Crystal; Space group; Functional; Remark; Bulk modulus K [GPa]
trigonal Al₂NP; P3m1; PET-MAD-S 1.6 (machine-learned potential); -; 124
tetragonal Ag₄TiTe₄; I4̄2m; GGA-PBEsol; -; 48
orthorhombic KAg₂; Imma; GGA-PBEsol; -; 33
Rb3WO3F3; R3; GGA-PBEsol; -; 32
tetragonal WRu₃Al₂; P4/mmm; optB88-vdW; -; 231
MgZn2S2Se; Imm2; PET-OMat-S (machine-learned potential); -; 59
orthorhombic Mg₃Hf₂TiIr₃Ga₃; Imm2; MACE-MPA-0+D3(BJ) (machine-learned potential); -; 182
tetragonal NiPdIn₄; P4/mmm; HSE; -; 89
rhombohedral Cs₃SbF₆; R3; PET-MAD-S 1.6 (machine-learned potential); -; 24
rhombohedral CsRb₂BiF₆; R3; PET-MAD-S 1.6 (machine-learned potential); -; 22
monoclinic CsNa₂Au₃Br₆; C2/m; GGA-PBEsol; -; 10
tetragonal KAuO; I4/mmm; MACE-MPA-0 (machine-learned potential); -; 32
cubic Ba₂CaH₆; Fm3̄m; PET-OMAD-S+D3(BJ) (machine-learned potential); -; 29
monoclinic K₂PdS₃; C2/m; GGA-PBEsol; -; 41
tetragonal Y₂NiPtC; P4/mmm; GGA-PBEsol; -; 132
orthorhombic CsBeBr₃; Cmc2₁; PET-OMat-S+D3(BJ) (machine-learned potential); doubtful: it relaxed to a cell whose proportions differ from the given one's by over 8%; 10
cubic MgY₃O; Pm3̄m; HISS; -; 76
monoclinic Ca₄PBr₅; C2/m; GGA-PBEsol; -; 22
TaNiRhZn; I-4m2; GGA-PBEsol; -; 226
hexagonal MoAs; P6̄m2; r²SCAN; -; 196
rhombohedral LiCdN; R3m; PET-OMat-S (machine-learned potential); -; 32
WMo2; Fmmm; PET-OMAD-S (machine-learned potential); -; 272
monoclinic AuCdI₃; C2/m; HSE06+D3(BJ); -; 25
triclinic Mg₄Cd₂Te₃S₃; P1; PET-OMAD-S+D3(BJ) (machine-learned potential); -; 49
trigonal Ti₄In₂CO; P3̄m1; GGA-PBEsol; -; 142
triclinic CsAlC₂S₃O₃; P1; SevenNet-0 (machine-learned potential); -; 24
orthorhombic TiV₆Ga; Amm2; GGA-PBEsol; -; 175
hexagonal VRuNi; P6̄m2; HISS; -; 277
rhombohedral ScZn₃AlO₆; R3m; GGA-PBEsol; -; 169
cubic CuHf₃N₄; Pm3̄m; HSE12s; -; 270
Ge3Pb2C3; Fmm2; GGA-PBEsol; -; 101
tetragonal Sc₄Au₆LiCu; I4mm; GGA-PBEsol; -; 117